Calculated properties

r²SCAN predicts that Hf2NbVN4 (P-1, #2) (P-1 chemical order, 60% hetero-pairs) has a density of states within about 0.4 eV of the Fermi level of 0.221 states/eV per atom and an energy relative to the Cm order of -1.287 meV/atom.
r²SCAN predicts that V2Mn (I4/mmm) has a density of 7.157 g/cm³, a mean distance to the nearest neighbour of 2.474 Å, a lattice constant a of 2.874 Å, a lattice constant c of 8.811 Å and a mean distance from the V site to its 14 nearest neighbours of 2.679 Å.
HSEsol predicts that SnGe2C4Si (I-4, #82) has a calculated band gap of 2.30 eV.
r²SCAN gives Cs3RbOI2 (Immm) a formation energy of -1.59 eV/atom.